First-principles data

cadmium mercury zirconium sulfide (CdHgZr2S6) (space group R32) by SCAN (remark: doubtful: the cell and its end members may not have kept one structure) → ΔH_mix relative to HgZrS3 (R-3c) and CdZrS3 (R-3c) 0.210 meV atom⁻¹